## ZrSi2 (Cmcm), +3% uniaxial strain along [100]
LAK results
density of states within about 0.2 eV of the Fermi level: 0.253 states/eV per atom

## WRu4Al3 (I4/mmm)
r²SCAN results
density of states within about 0.2 eV of the Fermi level: 0.298 states/eV per atom

## Pb4HgS3Se2 (I4mm, tetragonal)
PET-OMat-S (machine-learned potential) results
volume: 27 Å³/atom

## AgAlS2 (silver aluminum sulfide) (R-3m, rhombohedral), -3.6% uniaxial deformation along [1-100]
HSE results
calculated band gap: 2.5 eV
observed: unstrained AgAlS2 (chalcopyrite, I-42d): band gap 3.13 eV

## In3AlAs4 (P3m1), +0.75% biaxial strain in the (0001) plane
HSE results
remark: without LO-TO splitting
highest zone-center phonon: 354 cm-1

## ordered Ge0.2Si0.8C (Imm2, orthorhombic)
r²SCAN results
remark: doubtful
electron effective mass: 0.29 m_e

## BaB2SnO6 (R-3), -1% biaxial strain in the (0001) plane
r2SCAN+SOC results
volume: 13 Å³/atom

## Sr2Zn2BiSbF2 (P4mm)
r2SCAN+rVV10+SOC results
volume: 22 Å³/atom

## PtPd6Au (Fm-3m)
r²SCAN results
density: 14.03 g/cm³
mean distance to the nearest neighbour: 2.783 Å
lattice constant a: 7.872 Å
mean distance from the Au site to its 12 nearest neighbours: 2.783 Å

## Na2CdSnSeS3 (P1)
GGA-PBEsol results
formation energy: -0.8 eV/atom

## Pt2NiCuAl2 (R3m, rhombohedral)
rMS-RPBEl results
formation energy: -0.4 eV/atom

## Ta5Mo (P4/mmm, tetragonal)
r²SCAN results
density of states within about 0.2 eV of the Fermi level: 1.110 states/eV per atom

## Rb2MgCdAs2 (P-4m2)
DFT-LDA results
lowest optical phonon at the zone centre (negative if imaginary): 66.16 cm⁻¹

## Ir3Co2 (I4/mmm, tetragonal)
GGA-PBEsol results
lattice constant a: 2.645 Å
lattice constant c: 17.97 Å
density: 18.34 g/cm³
mean distance to the nearest neighbour: 2.569 Å
mean distance from Ir to its 12 nearest neighbours: 2.622 Å

## Na2LaBiTe4 (P2/m, monoclinic)
r²SCAN results
density: 5.518 g/cm³
mean distance to the nearest neighbour: 3.204 Å
lattice constant a: 7.911 Å
lattice constant b: 4.570 Å
lattice constant c: 7.977 Å
β of the conventional cell: 109.3 °

## Rb2PdF3Cl (Amm2, orthorhombic), [001]–[010] shear strain: +6.75%
HSE results
calculated smallest direct gap: 3.798 eV
energy relative to the unstrained cell: 4.407 meV/atom
shear stress: 0.890 GPa

## ZrNb3C4 (Pm-3m)
OFR2 results
density of states within about 0.2 eV of the Fermi level: 0.342 states/eV per atom

## SrS2 (strontium disulfide) (I4/mcm, tetragonal)
PET-OMat-S (machine-learned potential) results
volume: 24 Å³/atom

## spinel cadmium indate, biaxially strained by +1.2% in the (111) plane
SOGGA11 results
energy relative to the unstrained cell: 2.200 meV/atom
mean in-plane stress, positive in tension: 2.412 GPa

## Sc3Pb (Pm-3m)
PET-OMat-S (machine-learned potential) results
bulk modulus: 54 GPa

## CsRb3Mg4Bi4 (I4mm)
HSE results
density: 4.965 g/cm³
mean distance to the nearest neighbour: 3.267 Å
lattice constant a: 7.054 Å
lattice constant c: 17.78 Å
mean distance from Cs to its 13 nearest neighbours: 4.094 Å
mean distance from Rb to its 13 nearest neighbours: 4.071 Å

## InZrAg (P6_3/mmc, hexagonal)
WC results
calculated band gap: 0.0 eV

## Ga2Al2BSb5 (R3m, rhombohedral)
PET-OMat-S (machine-learned potential) results
volume: 28 Å³/atom

## Mg2VN3 (C2/c, monoclinic)
PET-MAD-S 1.6+D3(BJ) (machine-learned potential) results
formation energy: -1.2 eV/atom